Simulation summary

## tetragonal ZnBaSrN₂ in I4mm
SevenNet-l3i5 (machine-learned potential) results
lowest optical phonon frequency at Γ (imaginary shown as negative): 61.87 cm-1

## Al5P2Sb3 in R3m
PBEsol results
lowest optical phonon frequency at Γ (imaginary shown as negative): 39.87 cm-1
mean κ_lat (T = 300 K): 20.29 W/(m·K)
in-plane (⊥ c) lattice thermal conductivity at 300 K: 23.31 W/(m·K)
average κL at 300 K (isotopically pure): 20.55 W/(m·K)

## 1T-PtS₂ in P-3m1, (10-10) plane strained biaxially by +3%, remaining dimensions unchanged
SevenNet-l3i5+D3(BJ) (machine-learned potential) results
lowest optical phonon frequency at Γ (imaginary shown as negative): 229.5 cm-1

## InGa2N2As in Imm2
PBEsol results
lowest optical phonon frequency at Γ (imaginary shown as negative): 62.05 cm-1

## orthorhombic PtW in Pmma
PET-OMAD-S (machine-learned potential) results
lowest optical phonon frequency at Γ (imaginary shown as negative): 79.02 cm-1

## trigonal Zn₃CdMg₂Te₆ in P3m1, (0001)-plane biaxial strain: +2.4%
r²SCAN+D4 results
lowest optical phonon frequency at Γ (imaginary shown as negative): 22.38 cm-1
direction-averaged optical dielectric constant: 6.764
static refractive index n(0) averaged over directions: 2.601

## MgCdHg3S5 in R3m, -1.5% biaxial strain in the (10-10) plane
r2SCAN results
lowest optical phonon frequency at Γ (imaginary shown as negative): 17.96 cm-1

## trigonal IrTlTe₂ in P-3m1
SevenNet-0 (machine-learned potential) results
lowest optical phonon frequency at Γ (imaginary shown as negative): 12.35 cm-1

## tetragonal Ca₆La₃SrBa₂ in I4mm, (110) plane strained biaxially by +3%, remaining dimensions unchanged
PBEsol results
lowest optical phonon frequency at Γ (imaginary shown as negative): 32.31 cm-1

## rhombohedral ordered Ge₀.₇₅Si₀.₂₅ in R3m
r2SCAN results
lowest optical phonon frequency at Γ (imaginary shown as negative): 74.15 cm-1
mean κ_lat (T = 300 K): 53.45 W/(m·K)
in-plane (⊥ c) lattice thermal conductivity at 300 K: 55.82 W/(m·K)
c-axis κ_lat at 300 K: 48.72 W/(m·K)
average κL at 300 K (isotopically pure): 63.07 W/(m·K)

## tetragonal Zr₃Sn in I4/mmm
HSE06 results
lowest optical phonon frequency at Γ (imaginary shown as negative): 124.4 cm-1

## rhombohedral HfZnN₂ in R-3m
PBEsol results
lowest optical phonon frequency at Γ (imaginary shown as negative): 89.16 cm-1